Simulation summary

Compound  Symmetry  Theory  VRH shear modulus G [GPa]  Hill Young's modulus E_H [GPa]  C11 [GPa]  C12 [GPa]  C13 [GPa]  C33 [GPa]
Ge2SbV  R3m, rhombohedral  PET-OMAD-S (machine-learned potential)  25.19  68.20  110.2  52.37  68.19  102.9